First-principles data

hexagonal MnAl₆Ge₂ (manganese aluminum germanide) (#189) by PBEsol => N(E) within ~0.2 eV of EF 0.386 states/eV per atom